Calculated properties

formula & space group & system & theory & remark & result \\
\hline
polar orthorhombic (Pca21) HfO$_2$ with Sr on 3.12% of the cation sites and Ta on 6.25% of the cation sites & - & no applied stress, one SQS realization with cell contents Hf$_{29}$Ta$_2$SrO$_{64}$ & r2SCAN & not checked against measurements & calculated band gap (counting any defect levels) 4.16 eV \\
bare C54-TiSi2(001) & - & C atom (in CH3Cl2Si; bonded to 3 H and Si) of reacted SiMeCl3 (split into CH3Cl2Si (on Si and Ti) and Cl (on Ti)), coverage 0.64 per nm² & PBEsol ΔSCF on r2SCAN+rVV10 geometries & its lab check passed, but had no case like this; the thin slab distorts; the surface is metastable, as it has a lower form; other products may be lower; a charge-transfer final state, so the main line may lie higher & core-level C 1s binding energy (from the Fermi level, calibrated to one measured line) 284.78 eV \\
a-GaZnO (Ga:Zn = 2:1) & - & Ga atom (neighbours O at 1.87, 1.90, 1.90, 1.94 and 2.03 Å; nearest metal Ga at 2.88 Å), defect-free quenched configuration #8 & r2SCAN & not checked against measurements; a learned potential made the glass & initial-state Ga 1s binding-energy shift (relative to its element's mean in the defect-free film) -0.28 eV \\
H$_2$* → 2H* step on Ru(0001) precovered with N,N'-dimethylacetamidinate (Me-amd) at 3.1 per nm² & - & 1.59 nm² cell, Me-amd: N,N'-dimethylacetamidinate & optB88-vdW//rev-vdW-DF2 & the same calculation in rev-vdW-DF2 missed its lab check on clean surfaces' barriers; an adsorbed state may be short-lived; no saddle was found on the path & energy of the proposed path's top above the adsorbed reactant 0.03 eV \\
unmodified rhodium (111) & - & ordered monolayer of the thiol C6H6S (R-SH → RS* + ½ H2, R = phenyl), 3.22 molecules/nm², 1 per cell & rev-vdW-DF2 & this kind of calculation missed its lab check; such changes were mostly too negative & change in work function on coating -1.58 eV \\
the reaction TiCp2* + H* → Ti(Cp)* + CpH* on Si-terminated TiSi(210) (axes b < c < a) & - & - & optB88-vdW//rev-vdW-DF2 & this method puts whole depositions too far uphill; the surface itself rearranges & reaction energy (each species adsorbed separately) 0.49 eV \\
interfacial diffusion of Si at the Ru(0001)/TiN(111) coincidence interface with Ti-terminated TiN & - & 16:13 coincidence cell, rotation angle 13.9°, TiN strained by 0.3% and 0.3% & r2SCAN & this method missed its lab check; an idealized interface & migration barrier of the pair of substitutional Si and a vacancy on Ru sites (along [2-1-10]) 2.07 eV; migration barrier of the pair of substitutional Si and a vacancy on Ru sites (along [01-10]) 2.07 eV \\
interstitial O near the a-Al$_2$O$_3$/a-InGaZn$_4$O$_7$ interface & - & amorphous Al$_2$O$_3$ layer, 0.1 Å away from interface 1, bonded to 2 oxygen when the charge is +2, and to 2 aluminum and 3 zinc when it is -2 & HISS & one site in one model; includes a wider rearrangement of the stack; the defect moves or rebonds away from this site; not converged with the cell's size; the same calculation in HSE06 missed its lab check & transition level above valence band of amorphous InGaZn4O7 (0/-2) 1.79 eV \\
N-incorporated SiO$_2$ on 4H-SiC(11-20) & - & O atom (bonded to 2 Si at 1.64 Å with an angle of 123°; 5.3 Å from the defect's centre; 3.8 Å into the amorphous SiO2 from the interface) at interstitial H (charge +1; at the interface) in a stack & HSE06 ΔSCF & atoms' shifts narrowly missed their lab check; one small model of the interface & core-level O 1s binding-energy shift (relative to the same atom without the defect) 0.36 eV \\
HfSiO4 & I41/amd & La on Hf's site next to interstitial H, charge +1, spin 1/2, about C1 symmetry, nucleus: Hf with 8 O at 2.03 to 2.30 Å, 2.08 Å from the atom with the most spin & HSE06 & the defect's images may have set the spin's place; the isotropic part lacks core polarization & isotropic ¹⁷⁷Hf hyperfine coupling a -17.8 MHz; axial ¹⁷⁷Hf hyperfine coupling b (A∥ = a + 2b) -0.60 MHz \\
ordered Hf$_{0.5}$Zr$_{0.5}$O$_2$ & No. 7 & carbon substitutional on oxygen adjacent to a fluorine substitutional on oxygen (C$_{O}$–F$_{O}$), polar orthorhombic phase, Hf and Zr in alternate (001) planes, charge 0, spin 1/2, on the O site with 1 Hf and 2 Zr at a mean 2.11 Å and the O site with 2 Hf and 2 Zr at a mean 2.19 Å, about C1 symmetry, nucleus: Zr with 6 O at 2.04 to 2.32 Å and 1 C at 2.22 Å, 2.22 Å from the atom with the most spin & r2SCAN on HSE06 geometries & this charge is never the stable one; the isotropic part lacks core polarization; in a test radical the isotropic part was over 25% off the all-electron value & axial ⁹¹Zr hyperfine coupling b (A∥ = a + 2b) -7.73 MHz \\
diffusion of Cu along the coincidence interface between Rh(111) and Ti-terminated TiN(111) & - & 16:13 coincidence cell, rotation angle 13.9°, TiN strained by -0.4% and -0.4% & PBEsol & the same calculation in r2SCAN missed its lab check; an idealized interface; metastable, as the host can rebuild around the defect & segregation energy from its most stable site in bulk Rh (negative if bound) -0.19 eV \\
C & Fd-3m & Al on C's site next to interstitial C, charge -2, Cs symmetry, local vibrational mode: the 2nd highest of 5 found about its light atoms & r2SCAN & the defect has a further local mode, which wasn't calculated & share of the mode's kinetic energy (on the defect's C) 0.53; share of the mode's kinetic energy (on a C 1.39 Å from the defect's C) 0.26; share of the mode's kinetic energy (on a C 1.38 Å from the defect's C) 0.17; angle of the motion from a ⟨111⟩ direction (for the defect's C) 13 degrees \\
a-InGaO (In:Ga = 2:1) & - & O atom (bonded to 3 In and 1 Ga; 2.71 Å from the defect) at an O vacancy holding one H (charge -1; as H on metal; the missing O was bonded to 2 In and 1 Ga; nearest metals Ga at 1.6 Å, In at 1.9 Å, In at 2.4 Å, In at 3.1 Å and Ga at 3.1 Å) & HSE06 on r2SCAN geometries & such values missed their lab check; a learned potential made the glass; metals trap two of the electrons, and in HSE06 such forms are almost never as stable as charge +1; the sign means little, as η is near 1 & quadrupole coupling C_Q of ¹⁷O -2.90 MHz \\
a parallel bilayer of MoSi2N4 in AbBcBbA AbBcBbA stacking & - & under a vertical pressure of 2 GPa, sites lettered from the bottom, anions in capitals & rev-vdW-DF2 & not checked against measurements & energy (enthalpy) relative to AbBcBbA BcCaCcB stacking 97.69 meV per unit cell; interlayer spacing between the facing atomic planes 3.258 Å \\
amorphous SiO$_2$ (low density) & - & one NO molecule, energetically preferred site in one glass model, centered 3.27 Å from the nearest atom of the unperturbed network, closest approach N–O at 3.06 Å & r2SCAN on r2SCAN+rVV10 geometries & not checked against measurements; the glass is a bond-switching model; the search can miss sites where the gas takes an electron or reacts & solution energy (from the free gas, negative if bound) -0.15 eV \\